Computed values

crystal & symmetry & system & theory & remark & result & expt. \\
\hline
orthorhombic HfZrSi2 & Pmc21 & - & SevenNet-0 (machine-learned potential) & - & cell volume per atom 18 A^3/atom & - \\
In4Ga2P3SbAs2 & Cm & - & DFT (PBEsol) & - & ΔH_f -0.2 eV per atom & - \\
SnSb & - & (100) film, about 15 Å thick, with Ge for the outermost Sn & WC & doubtful & electronic density of states near the Fermi level (within about 0.2 eV) 0.402 states/eV per atom & - \\
tetragonal SiGe3 & P-4m2 & - & HSE06 hybrid DFT & - & calculated bandgap energy 0.9 eV & - \\
monoclinic Sn2Ge4Se3Te3 (010) surface & Cm & 6.3 Å slab & DFT (PBEsol) & - & average nearest-neighbor distance 2.639 Å; separation of the film's two opposite outermost atomic planes 4.135 Å; closest atom–atom distance 2.345 Å & - \\
Zn5S2Se2Te & Imm2 & (100) surface, 6.0 Å film & r2SCAN meta-GGA & - & conduction band minimum below the vacuum level 3.5 eV & - \\
trigonal In6Al5GaS6Se6 & P31m & - & PET-OMat-S+D3(BJ) (machine-learned potential) & - & shear modulus (VRH average) 17.74 GPa; VRH Young's modulus 44.84 GPa; ω_max(Γ) of the simulation cell 376.8 cm-1; energy relative to the composition-weighted average of InGaSSe and InAlSSe in their P3m1 forms 1.518 meV/atom & - \\
trigonal MgCdZn2S4 (11-20) surface & P3m1 & 3.9 Å slab & HSE06@PBE & - & calculated bandgap energy 4.0 eV & - \\
ZrTiO4 & - & (100)-oriented slab, t ≈ 8 Å, outermost O atoms replaced with Se & DFT (PBE) & - & conduction band minimum below the vacuum level 4.5 eV & - \\
half-Heusler ScNiSb & F-43m & (110) surface, 14.9 Å film & PBE0 & - & conduction band minimum below the vacuum level 3.3 eV & - \\
trigonal YAlN2 (11-20) surface & P3m1 & 3.4 Å slab & PET-MAD-S 1.6+D3(BJ) (machine-learned potential) & - & γ_surf 1.1 J m-2 & - \\
WMoS2Te2 & - & two-dimensional crystal & r2SCAN meta-GGA & - & conduction-band effective mass 0.53 m0 & - \\
cotunnite-type CaH2 & Pnma & neutral missing hydrogen atom (V_H) (4-fold site), supercell of 24 atoms & DFT (PBEsol) & - & average outward relaxation of the first-neighbor shell around the defect 0.023 Å; maximum displacement of a host atom from its unrelaxed position 0.056 Å & - \\
trigonal Ti3CN2 & P-3m1 & chlorine dopant on a nitrogen site (Cl_N), substituted fraction x = 1/8 & SCAN & - & electronic density of states near the Fermi level (within about 0.4 eV) 0.362 states/eV per atom & - \\
TaNbCN & P3 & neutral Nb vacancy (3-fold site), 36-atom cell & DFT (PBE) & - & average outward relaxation of the first-neighbor shell around the defect 0.223 Å; maximum displacement of a host atom from its unrelaxed position 0.223 Å & - \\
cubic Al3GaAs4 & P-43m & - & DFT (PBEsol) & - & birefringence Δn (n_e − n_o) 0.000 & - \\
cubic TiCoBi (110) surface & F-43m & 8.4 Å slab & DFT-LDA & - & conduction band minimum below the vacuum level 4.2 eV & - \\
trigonal Ti3Nb3Al2C4 & P-3m1 & - & r2SCAN meta-GGA & - & electronic density of states near the Fermi level (within about 0.4 eV) 0.299 states/eV per atom & - \\
gamma-P3N5 (100) surface & - & 3.9 Å slab & HSE06 hybrid DFT & - & ionization potential (IP) 5.2 eV & - \\
InGaAl10As12 & Amm2 & - & r2SCAN meta-GGA & doubtful & conduction-band effective mass 0.33 m0 & - \\
rhombohedral ZrNb3C4 & R-3m & neutral carbon self-interstitial (C_i), supercell of 32 atoms & DFT (PBE) & - & maximum displacement of a host atom from its unrelaxed position 0.359 Å & - \\
orthorhombic TaNb2C3 (010) surface & Immm & 4.4 Å slab & DFT (PBEsol) & - & γ_surf 1.9 J m-2 & - \\
trigonal Ta2Se3S & P3m1 & - & PBE+D3(BJ) & - & ΔH_f -0.9 eV per atom & - \\
tetragonal GeSi2N4 & I-42d & neutral missing silicon atom (V_Si), 28-site supercell, all Δμ = 0 relative to the elemental phases & DFT (PBE) & - & ΔE_f 10.2 eV & - \\
trigonal AlGaAs2 (11-20) surface & P3m1 & 12.0 Å slab & DFT (PBEsol) & - & ionization potential (IP) 5.2 eV & - \\
hexagonal NaHg2 (10-10) surface & P6/mmm & 9.0 Å slab & r2SCAN meta-GGA & doubtful: it includes the strain energy of another functional's geometry & γ_surf 0.5 J m-2 & - \\
monoclinic Sn2PtS3Se3 & Cm & two-dimensional crystal, 1L & DFT (PBE) & doubtful & conduction-band effective mass 1.07 m0 & - \\
trigonal TaNbC & P3m1 & scandium dopant on a niobium site (Sc_Nb) (site 1 of 3), 16.7% Sc substitution & DFT (PBEsol) & - & electronic density of states near the Fermi level (within about 0.4 eV) 0.475 states/eV per atom & - \\
rhombohedral BN & - & two-dimensional crystal, 2 monolayers & TPSS & doubtful & conduction band minimum below the vacuum level 1.1 eV & BN (cubic, F-43m): electron affinity -0.3 eV \\
rhombohedral MgGeSSe & R3m & neutral missing sulfur atom (V_S), supercell of 28 atoms & DFT (PBE) & - & average outward relaxation of the first-neighbor shell around the defect -0.064 Å; maximum displacement of a host atom from its unrelaxed position 0.438 Å & - \\
rutile GeO2 & P42/mnm & neutral Li interstitial, 24-atom cell, O-rich & DFT (PBE) & doubtful: it includes the strain energy of another functional's geometry & ΔE_f 0.7 eV & - \\
orthorhombic Pd2GeSi (100) surface & Pmn21 & 3.4 Å slab & r2SCAN meta-GGA & doubtful: it includes the strain energy of another functional's geometry & γ_surf 1.2 J m-2 & - \\